DFT results

Li₂BaSrBi₂ [#12] was studied in PBEsol, where its elastic Debye temperature equals 209.7 K. Experimentally, ZnGeP2 (tetragonal, I-42d) has a Debye temperature of 428 K (single crystal). ZnGeP₂ [#5] was studied in r2SCAN, where its elastic Debye temperature equals 442.3 K. CdSiSbAs [#24] was studied in PET-OMat-S+D3(BJ) (machine-learned potential), where its elastic Debye temperature equals 244.2 K. AgAuTe [#12] was studied in r2SCAN (remark: doubtful: it relaxed to a cell whose proportions differ from the given one's by over 8%), where its elastic Debye temperature equals 126.6 K. Ba2Ir2BGe2 [C2/m] was studied in PBEsol, where its elastic Debye temperature equals 224.5 K. Within PBEsol, Sc₂Co₂Zn [#71] is found to have an elastic Debye temperature of 353.1 K. KNa2Au3AsP [R3m] was studied in r2SCAN, where its elastic Debye temperature equals 163.8 K. Pt10NiPd [Cm] was studied in EAM (force field), where its elastic Debye temperature equals 244.8 K. Within PBEsol, In₂GaSb₃ [#12] is found to have an elastic Debye temperature of 186.3 K. Within PBEsol, SrZn2InGa [Imm2] is found to have an elastic Debye temperature of 273.2 K. Within SevenNet-0 (machine-learned potential), Zr₄AsS₅ [#12] is found to have an elastic Debye temperature of 291.8 K. Within r2SCAN, K₄Pd₂TeSe₃ [#8] is found to have an elastic Debye temperature of 168.8 K. Within PBEsol, Sc2SbTe [R-3m] is found to have an elastic Debye temperature of 295.6 K. Within PBEsol, Y₃CTe [#63] is found to have an elastic Debye temperature of 348.8 K. Within PBEsol, Pt₃Pd₂Ga [#12] is found to have an elastic Debye temperature of 261.9 K. Tl₃OAt [#194] was studied in PBEsol, where its elastic Debye temperature equals 126.1 K. Fe4NiAl3 [Cmmm] was studied in LDA (remark: doubtful), where its elastic Debye temperature equals 635.4 K. B₄CO₄ [#82] was studied in PBEsol, where its elastic Debye temperature equals 1427 K. Within MACE-MPA-0 (machine-learned potential), ordered Nb₂Te₂.₅S₀.₅ [#8] is found to have an elastic Debye temperature of 217.6 K. Within r2SCAN, SnGe2SiSe7S [P1] is found to have an elastic Debye temperature of 186.0 K. As measured, CoB (Pnma) has a Debye temperature of 696 K (calorimetric, low-temperature specific heat). CoB [#62] was studied in r2SCAN, where its elastic Debye temperature equals 781.4 K. Within PBEsol, Co2MgAl [I4/mmm] is found to have an elastic Debye temperature of 587.3 K. CrRu₅ [#8] was studied in PBEsol, where its elastic Debye temperature equals 576.0 K. AgCuNiSn [#40] was studied in PBEsol, where its elastic Debye temperature equals 247.0 K. Mg₂Rh₃Si [#65] was studied in PBEsol, where its elastic Debye temperature equals 466.3 K. Fe₅Mn₂Ni₅ [#12] was studied in MEAM (force field), where its elastic Debye temperature equals 406.1 K. Within r2SCAN, Mo₂RhCo [#47] is found to have an elastic Debye temperature of 486.1 K. Within PBEsol, VPtB [#63] is found to have an elastic Debye temperature of 420.3 K. Ca₂WO₅ [#5] was studied in PBEsol, where its elastic Debye temperature equals 345.9 K. Within PBEsol, InAl₃N₂P₂ [#156] is found to have an elastic Debye temperature of 465.6 K. Within SevenNet-0 (machine-learned potential), Pu₄O₄ICl₃ [#107] is found to have an elastic Debye temperature of 166.1 K. Ni₂Al₅ [#15] was studied in PBEsol, where its elastic Debye temperature equals 488.2 K.